1. CpH/Pt(111): detailed balance with unit sticking on RPBE//rev-vdW-DF2 (remark: the same calculation in rev-vdW-DF2 missed its lab check on binding energies) log10(k_des/s⁻¹) at 200 °C 10.1, log10(k_des/s⁻¹) at 300 °C 11.6, log10(k_des/s⁻¹) at 400 °C 12.6
2. Mo3Al8 (space group C2/m), (110) top surface, current along [1-10], single crystal with fully diffuse surfaces: r²SCAN + a Boltzmann size-effect model (remark: not checked against measurements; its bulk resistivity comes from a calculation that missed its lab check; it has a gap in HSE06, so may be no metal) film resistivity ρ at t = 5 nm, T = 295 K 548 μΩ·cm, film resistivity ρ at t = 10 nm, T = 295 K 399 μΩ·cm, film resistivity ρ at t = 20 nm, T = 295 K 311 μΩ·cm
3. layered Y-doped Pca2₁ HfO2, Y on 6.25% of cation sites filling adjacent cation planes ⊥ b in turn, with compensating vacancies on 1.56% of O sites, stress-free, Hf30Y2O63 cell, uniform polarization reversal with the polar and spacer layers swapping roles: DFT-PBEsol (remark: not checked against measurements; another path to the same state is lower) ferroelectric switching barrier 97.8 meV per formula unit
4. reaction CH3NC(CH3)O* + O* → CH3C(O)NCH2* + OH* on the Rh(111) surface: harmonic transition-state theory on rev-vdW-DF2 (remark: this method missed its lab check on barriers) log10 of the site-normalized forward rate constant in s⁻¹ at unit coverages, 200 °C -0.6, log10 of the site-normalized forward rate constant in s⁻¹ at unit coverages, 300 °C 1.6, log10 of the site-normalized forward rate constant in s⁻¹ at unit coverages, 400 °C 3.2, lg(k_rev/s⁻¹) at 300 °C, site-normalised, unit coverages 2.7
5. H3PO4 pathway for Si–O cleavage of the SiO_xN_y model cluster Si(NHSiH3)2(OH)-OSiH3 in water, 3 further explicit waters, etchant at 1 mol/L, an alternative to the lowest path found, associative path: ωB97M-V/C-PCM//B3LYP-D4 (remark: this method missed its lab check) ΔG‡ at 25 °C (maximum rise in G from the reactants or any prior minimum) 70.8 kJ/mol
6. amorphous In-Ga-Zn oxide (In:Ga:Zn = 1:3:2), Ga atom (bonded to 4 O at 1.83 to 1.87 Å) (the lower in coupling of 2 such), defect-free, quenched sample 5: r²SCAN with semicore states (remark: such values missed their lab check; a learned potential made the glass) ⁷¹Ga quadrupole coupling constant (C_Q) 12.0 MHz
7. CuAl2 (θ phase) (211) twin boundary with Co on Al sites, one solute atom per 0.74 nm²: DFT-PBEsol (remark: not checked against measurements) Rice-Wang change in work of separation per solute atom, solute left in its as-cleaved position (negative if embrittling) 2.81 eV
8. perovskite BaZrO3:Ca (6 Ca_Ba per 8 f.u.), one quasi-random cell, stress-free, space group P42mc, pseudocubic axes a ≤ b ≤ c: PBEsol on r²SCAN+rVV10 geometries (remark: this method missed its lab check) aa component of the electronic dielectric tensor 4.78, clamped-ion permittivity along the b axis 4.74, clamped-ion dielectric constant in the c direction 4.74
9. the aqueous reaction H2O + Ti(OH)3(OTi(OH)3) → Ti(OH)4 + Ti(OH)4, undissociated molecules at 1 mol/L in pure water, no explicit solvent: DLPNO-CCSD(T)/CBS//B3LYP-D4 plus ωB97M-V/SMD solvation (remark: checked against only a few measurements) change in Gibbs energy on reaction at 25 °C 25.3 kJ/mol
10. surface reaction Al(acac)(CH3)2(ads) → Al(CH3)2(ads) + acac(ads) on RhAl(110) with Al/Rh termination, acac: acetylacetonate: harmonic transition-state theory on optB88-vdW//rev-vdW-DF2 (remark: the same calculation in rev-vdW-DF2 missed its lab check on barriers; only an estimate, as no saddle converged) log10 kf(200 °C) in s⁻¹ 2.8, log10 kf(300 °C) in s⁻¹ 5.0, log10 kf(400 °C) in s⁻¹ 6.6, lg(k_rev/s⁻¹) at 300 °C, site-normalised, unit coverages 10.9, log10 of the reaction probability per gas-surface collision at 300 °C -2.8
11. unsupported 4-cation-layer (100) slab cleaved from ferroelectric o-Hf0.5Zr0.5O2 (Pca21), polar axis c, Hf and Zr in alternate planes, with 2 × (O replaced by 2 F) on each face per 26 Å² cell: one-shot HSE06 on r²SCAN+rVV10 orbitals and geometries (remark: not checked against measurements) surface formation energy (mean of both faces, relative to the crystal and free HF and H2O at 0 K) -1.09 J/m², excess energy over the bulk monoclinic (P21/c) polymorph and free HF and H2O molecules at 0 K -366.5 meV per cation, E(parent bulk) − E(monoclinic P21/c bulk) 66.1 meV per cation, reaction energy relative to the bare film per O replaced by 2 F, consuming HF and releasing H2O (negative if favorable) -1.988 eV, ionization energy shift with respect to the bare film (referenced to the bulk band edge, average of both faces) 1.62 eV
12. bcc-W(100) + 1 Al adatom/cell, 161 Å² surface cell: DFT-r2SCAN (remark: not checked against measurements; the bare face reconstructs in this cell) share of surface-reflected electrons that conserve k∥ 0.75, fraction of electron reflection that is interband 0.36
13. Hf0.5Zr0.5O2:Mg (Pca2₁, 3.12% cation-site substitution, 1.56% of O sites vacant for charge balance), clamped to the polar phase's (001) plane at +2% biaxial strain, in its own lowest orientation, one quasi-random Zr16Hf15MgO63 cell: HSE06 on r²SCAN+rVV10 geometries (remark: not checked against measurements) calculated band gap (counting any defect levels) 5.28 eV
14. Hf0.5Zr0.5O2:Er (18.8 cat%) in the monoclinic P21/c phase with compensating V_O on 4.69% of sites, stress-free, one quasi-random Hf13Zr13Er6O61 cell: DFT-HSE06 (remark: not checked against measurements; 4f levels left out) calculated band gap (counting any defect levels) 5.25 eV
15. α-quartz SiO2 (space group P3221), Be on Si's site: DFT-HSE06 full width at half maximum of the emission band at 300 K for electron capture at charge -1 0.95 eV
16. the reaction CH2CH* → CH2* + CH* on Ru(10-11): r²SCAN+rVV10//rev-vdW-DF2 (remark: not checked against measurements) reaction energy for separately adsorbed reactants and products -1.08 eV
17. β-Si3N4 (space group P63/m), C on N's site next to C on Si's site, charge -3, on the N site with 3 Si at 1.73 to 1.74 Å, atom: Si with 3 N at 1.72 to 1.75 Å and 1 C at 1.81 Å, 1.8 Å from the defect: DFT-r2SCAN ground-state Bader charge of Si 2.99 e, Δq_Bader(Si) relative to the pristine bulk -0.09 e
18. amorphous indium zinc oxide with an atomic In:Zn ratio of 1:5, O atom (of a hydroxyl; neighbours Zn at 1.99 Å (which has 4 O), Zn at 2.04 Å (4 O), Zn at 2.10 Å (5 O); H at 0.966 Å; 0.97 Å from the defect) at interstitial H (charge +1; as a hydroxyl; nearest metals Zn at 2.3 Å, Zn at 2.4 Å, Zn at 2.4 Å, Zn at 2.5 Å and Zn at 2.9 Å): DFT-r2SCAN (remark: such values missed their lab check; a learned potential made the glass; includes a lasting rearrangement of the glass) C_Q (e²qQ/h) of ¹⁷O -6.31 MHz, quadrupolar asymmetry parameter ηQ 0.18
19. InGaZnO4 (amorphous, low density, 5.24 g/cm³), In atom (bonded to 5 O at 2.00 to 2.33 Å), defect-free, quenched sample 1: DFT-r2SCAN (remark: such values missed their lab check, which had only other elements; a learned potential made the glass) ¹¹⁵In quadrupole coupling C_Q (eQV_zz/h) 350 MHz, quadrupolar asymmetry parameter ηQ 0.49
20. aqueous reaction Si(OH)3(CH=CH2) + HF → CH2(=CH2) + SiF(OH)3, undissociated molecules at 1 mol/L in pure water, no explicit solvent: ωB97M-V/SMD//B3LYP-D4 (remark: checked against only a few measurements; the continuum hydrates HF too weakly) change in Gibbs energy on reaction at 25 °C -137.4 kJ/mol, ΔrE (electronic) -131.2 kJ/mol
21. gaseous SiF3(OEt), name: ethoxytrifluorosilane: B2GP-PLYP-D3(BJ)//ωB97X-D3(BJ) (remark: not checked against measurements) vertical ionisation energy (VIE) 11.92 eV, adiabatic ionization energy 10.88 eV
22. Si-terminated fluorite-type NiSi2(111) with one H adatom per surface cell, cut with its top layer 0.78 Å above the next (Ni) layer, 151 Å² surface cell: r²SCAN + Boltzmann transport (remark: this method missed its lab check on pure metals) fraction of drift momentum lost in surface scattering, 1 - p (0 if specular) 0.510, thickness-normalised excess resistivity Δρ·d for one surface of a thick film 15.46 μΩ cm nm, diffuse scattering cross section per defect 2.2 Å², increase in ρt over the clean surface, normalized to 1 defect per nm² 0.66 μΩ cm nm
23. C54 TiSi2(001) under a thin melt-quenched Ta layer, layer of 26 atoms per nm², mean of 2 samples, 157 Å² surface cell, with a the shortest axis and c the longest: PBEsol + Boltzmann transport (remark: the same calculation in r2SCAN missed its lab check on pure metals; a learned potential made the layer; the bare face reconstructs in this cell; so thin a layer can crystallize, which makes the result depend on the cell) fraction of drift momentum lost in surface scattering, 1 - p (0 if specular) 0.820, surface-scattering contribution to the resistivity–thickness product per surface, thick-film limit, averaged over current directions 13.53 μΩ cm nm, surface-scattering contribution to the resistivity–thickness product per surface, thick-film limit, current along [100] 15.05 μΩ cm nm, surface-scattering contribution to the resistivity–thickness product per surface, thick-film limit, current along [010] 12.01 μΩ cm nm
24. single Pb atom on freestanding graphene with a divacancy whose 4 edge carbons each bind a single H: rev-vdW-DF2 on r²SCAN+rVV10 geometries (remark: not checked against measurements) penetration barrier through the sheet from the landing site 3.71 eV, permeation barrier across the sheet, referenced to the lowest-energy site 3.80 eV
25. 180° domain wall of (100) orientation in Hf0.5Zr0.5O2 in its polar orthorhombic Pca2_1 structure, with the tetragonal pattern kept and the polar layers in register, cations ordered in planes that alternate along c, at +2% biaxial strain across the polar axis: DFT-PBEsol (remark: not checked against measurements) domain-wall energy 176.2 mJ/m², barrier for the whole wall to move one step, with oxygen staying in its cation tetrahedron 111.6 mJ/m², change in polarization across the wall, with oxygen staying in its cation tetrahedron 93.8 μC/cm2
26. hydroxylated monoclinic ZrO2(-111), with 4.5 bridging OH per nm², reaction Mo(CO)6 → Mo(CO)5* + CO, 1.33 nm² cell, gas at 10 Pa: transition-state theory on HSE06-D3(BJ)//r²SCAN+rVV10 (remark: r2SCAN+rVV10 missed its lab check on sticking probabilities) Arrhenius activation energy for reaction from the adsorbed state (250 °C) 1.06 eV, common logarithm of the forward reaction rate coefficient (per second, from the adsorbed state) at 250 °C 2.4, log kb (base 10, backward reaction, s⁻¹) at 250 °C 5.9, log10 of the reaction probability per surface collision at 250 °C -7.7
27. amorphous SiBCN (hydrogen content 8 at.%, cell composition Si28B24N54C8H10), reaction B-N + H2 → B-H + H-N of one molecule with one B-N bond, mean over 3 typical bonds: r²SCAN on r²SCAN+rVV10 geometries (remark: barely checked against measurements; the glass is a bond-switching model; this glass's gap and easiest reactions may be those of defects; probably about 0.2 eV too low, to judge by coupled cluster on molecules; at some sites the attacked bond doesn't fully break) energy of the activated complex relative to the free gas and the bare glass 1.94 eV, ETS − E(lowest state of the molecule beside the bond) 1.99 eV
28. reaction SiH2N(CH3)2* → N(CH3)2* + SiH2* on Ru/Si-terminated CsCl-type RuSi(110): r²SCAN+rVV10//rev-vdW-DF2 (remark: not checked against measurements) reaction energy for separately adsorbed reactants and products 1.12 eV
29. diamond cubic Si (space group Fd-3m), interstitial Os, net spin 1 μB at charge +1 and 2 μB at charge 0: DFT-HSE06 (remark: such values missed their lab check) Franck–Condon energy EFC in final charge state +1, from the ground-state geometry of initial charge state 0 0.02 eV, Huang–Rhys factor for lattice relaxation after the charge-state change 0 → +1, evaluated in charge state +1 1.0, effective phonon energy ħΩ in charge state +1, along the +1/0 configuration coordinate 22 meV, Franck–Condon energy EFC in final charge state 0, from the ground-state geometry of initial charge state +1 0.02 eV, Huang–Rhys factor for lattice relaxation after the charge-state change +1 → 0, evaluated in charge state 0 1.0, effective phonon energy ħΩ in charge state 0, along the +1/0 configuration coordinate 22 meV
30. atomic Si adsorbed on Si-terminated tetragonal MoSi2(112) precovered with 14.5 O per nm², 1.24 nm² cell: r²SCAN+rVV10//rev-vdW-DF2 (remark: the same calculation in rev-vdW-DF2 missed its lab check on clean surfaces; the surface itself rearranges; the layer rearranges into a higher form than its reference, and a lower one may exist; the layer has a lower arrangement that the search missed; may include a further rebuilding of the surface) E_f (vs. SiH4(g), H2(g)) 2.11 eV, change in adsorbate binding energy from the clean surface (positive = weakened, negative = strengthened) 2.18 eV
31. gaseous Ru(dmae)2, dmae: 2-dimethylaminoethoxo: PBE0-D3(BJ) (remark: a ground state's spin is unsure) central-atom-to-ligand Ru-O distance 1.970 Å, central-atom-to-ligand Ru-N distance 2.128 Å, IAO atomic charge at the Ru centre 0.74 e, QTAIM charge on the central Ru 1.03 e
32. an isolated pair of neutral Si and Ag atoms, lowest electronic state found, relative to the separate atoms: scalar-relativistic CCSD(T) (remark: not checked against measurements) interatomic potential energy U(r) at r = 1.2 Å 39.19 eV, interatomic potential energy U(r) at r = 1.3 Å 24.66 eV, interatomic potential energy U(r) at r = 1.4 Å 15.34 eV, interatomic potential energy U(r) at r = 1.5 Å 9.334 eV, interatomic potential energy U(r) at r = 1.6 Å 5.314 eV, interatomic potential energy U(r) at r = 1.8 Å 0.852 eV